compound & symmetry & theory & remark & magnetization M [μ_B/atom] \\
\hline
KAgV₂F₁₂ & R-3 & r2SCAN & - & 0.00 \\
TaMn₇Si₈ & R3 & r2SCAN & the magnetic order is undecided & 0.00 \\
Ca3Ag2Ga9 & Immm & OFR2 & - & 0.00 \\
La₆SiTe₅ & P-3m1 & r²SCAN+D4 & - & 0.00 \\
TlBiMn2O6 & R3 & r²SCAN+rVV10 & - & 0.00 \\
pentavanadium octasulfide & P3m1 & r2SCAN & - & 0.00 \\
Ni₅Ga₂N & Cmmm & r2SCAN & - & 0.00 \\
MgFe₂O₃ & Cmcm & r²SCAN+U & - & 0.00 \\
rhodium phosphate & Cmcm & r2SCAN & - & 0.00 \\
MgScInS4 & P2/c & r²SCAN+rVV10 & - & 0.00 \\
Cs₃BaSiAsS₃ & P1 & HSE06+D3 & - & 0.00 \\
Ag₃TaS₄ & P-43m & r2SCAN & - & 0.00 \\
RuAsSe & P2₁/c & r²SCAN+rVV10 & - & 0.00 \\
ordered CoGe₀.₂₅Si₁.₇₅ & Fd-3m & r2SCAN & - & 0.00 \\
Pd₂Pt₂Cu & P-3m1 & r2SCAN & - & 0.00 \\
Rb₂LiGe₃As & P2₁3 & HSE06 & - & 0.00 \\
CoPt3Cu2 & P4/mmm & r2SCAN & - & 0.47 \\
Mg4N2S & Fd-3m & r²SCAN+rVV10 & - & 0.00 \\
Ac3AgS2 & Cmcm & r²SCAN+rVV10 & - & 0.07 \\
Ba₃Bi₃O₈ & P-1 & r²SCAN+U & - & 0.00 \\
RhBi₂ & P31m & r2SCAN & - & 0.00 \\
InTaSe2 & P-6m2 & r2SCAN & - & 0.00 \\
Zn₁₆SnSi₁₅N₃₂ & P1 & r²SCANh & - & 0.00 \\
LT-zirconium molybdate & - & HSE06 & - & 0.00 \\
VBr3 & Fddd & r²SCAN+rVV10 & - & 0.00 \\
LiAl₃ & P6₃/mmc & PBEsol & - & 0.00 \\
thallium metavanadate & P2₁/c & r2SCAN & - & 0.00 \\
Sc₄Hf₉S₂₄ & C2/m & r²SCAN+rVV10 & - & 0.00 \\
InNb₆Te₃Se₅ & P-6 & r2SCAN & - & 0.00 \\
Ca₄Si₃B₂₁ & Cmmm & r2SCAN & - & 0.00 \\
YIrSn₂ & Cmcm & rev-vdW-DF2 & - & 0.00 \\
NiMnF8 & Pmmn & r²SCAN+rVV10 & - & 0.00 \\